With PBE, we obtain for MnCo2Ni [Pmm2, no. 25] an electronic density of states near the Fermi level (within about 0.4 eV) of 1.438 states/eV per atom, a spin polarization near the Fermi level of 1.81 % and a max. atomic spin moment m_s of 2.231 Bohr magnetons.